First-principles data

Task: estimate the hybrid DFT (HSE06) result for Ag on Ga's site in wurtzite GaN (P63mc) (charge 0, spin 1, about Cs symmetry, nucleus: Ga with 4 N at 1.92 to 1.95 Å, 3.85 Å from the atom with the most spin, mean of 2 alike).
Answer: ⁶⁹Ga quadrupolar coupling constant C_Q -8.22 MHz, η_Q 0.38, local spin population from Voronoi analysis 0.004 electrons, N_s↑ − N_s↓ in the atom's PAW sphere -0.001 electrons and integrated d spin density inside the atomic PAW sphere 0.005 electrons

Task: estimate the hybrid DFT (HSE06) result for S on O's site next to a vacancy of Ga in beta-Ga2O3 (C2/m) (charge 0, spin 1/2, on the Ga site with 4 O at a mean 1.84 Å and the O site with 3 Ga at a mean 1.87 Å, about C1 symmetry, nucleus: Ga with 6 O at 1.93 to 2.05 Å, 3.08 Å from the atom with the most spin) (remark: a lower, rearranged state exists).
Answer: ⁶⁹Ga quadrupolar coupling constant C_Q 13.7 MHz, η_Q 0.41, local spin population from Voronoi analysis 0.004 electrons, N_s↑ − N_s↓ in the atom's PAW sphere 0.002 electrons, p-projected spin magnetization within the atom's PAW sphere 0.002 electrons and integrated d spin density inside the atomic PAW sphere 0.001 electrons